Q: What does PBEsol give for Se substituting for Te (Se_{Te}) (4-fold site) in monoclinic Hf3PTe3 [No. 11] (on 1 of 12 sublattice sites)?
A: The substitutional energy is -0.69 eV.

Task: estimate the r2SCAN result for F substituting for C (F_{C}) in cubic Nb3Al2C [No. 213] (on 1 of 4 sublattice sites).
Answer: substitutional energy -0.63 eV

Q: What does r2SCAN give for Ga substituting for Hg (Ga_{Hg}) in orthorhombic Cu2HgSiSe2Te2 [No. 42] (on 1 of 4 sublattice sites)?
A: The substitutional energy is 0.15 eV.

Task: estimate the HSE06 result for Zr substituting for Hf (site 1 of 2) in Hf2CSe [R3m] (1 in 14) (remark: doubtful: it includes the strain energy of another functional's geometry).
Answer: substitutional energy -0.24 eV